{"formula": "amorphous SiO2 with 4.1 OH per nm²", "case": "band of the antisymmetric N-C stretch of CH2 bonded to C and N (mixed with the rock of CH3 bonded to C; rock of CH2 bonded to C and N; one mode per cell) at the reacting site after the step O-H* + SiMe3(NEt2) → O-SiMe2(NEt2)* + CH4, 1.5 nm² cell", "xc": "r²SCAN+rVV10", "remark": "not checked against measurements; one small patch, and a learned potential made the glass; the product may have lower forms", "infrared intensity (per cell, field normal to the surface) [km/mol]": 26}